Calculated properties

Task: estimate the HISS result for SnGe₃Te₄ [Amm2] (remark: doubtful: it includes the strain energy of another functional's geometry).
Answer: energy of mixing from GeTe and SnTe in the I4/mmm structure 8.563 meV/atom